First-principles data

## a free-standing (010) film of 6 cation layers cut from polar orthorhombic (Pca21) Hf0.5Zr0.5O2, polar axis c, Hf and Zr in alternate planes, 2×1 cell, bare, doped with 1 Ge for Hf per 53 Å² cell, dopants in the second cation layer
one-shot HSE06 on r²SCAN+rVV10 orbitals and geometries results
remark: not checked against measurements; the k-mesh can miss a band edge
ionisation energy (face near the dopants): 9.00 eV
ionisation energy (far face): 8.84 eV
electron affinity (face near the dopants): 3.88 eV
electron affinity (far face): 3.72 eV
theoretical band gap (counting any surface states): 5.13 eV

## AlTa2C in P63/mmc, beryllium diffusion via vacancies, on the Al sublattice, in a pair with one Al vacancy
r²SCAN results
remark: this method missed its lab check; diffusion in real samples may be far faster
activation energy of diffusion with equilibrium vacancies (against bulk Al): 3.70 eV

## hydroxylated m-HfO2(-111) with 2.3 terminal and 2.3 bridging OH groups per nm², band of the bend of OH bonded to two Hf (the 3rd highest in wavenumber of 4 such; one mode per cell) at the reacting site after the step O-H* + Si(nPr)Cl3 → O-Si(nPr)Cl2* + HCl, supercell cross-section 1.3 nm²
GGA-PBEsol results
remark: not checked against measurements; the product may have lower forms
infrared intensity (per cell, field normal to the surface): 17 km/mol

## Ce-doped m-Hf0.5Zr0.5O2 (P21/c), 12.5 cat% Ce, polar-phase (001) in-plane lattice, ε∥ = +2%, this phase in its lowest-energy epitaxial orientation, single quasirandom Hf14Zr14Ce4O64 supercell
r²SCAN results
remark: not checked against measurements
energy relative to the polar Pca21 film: -60.8 meV per formula unit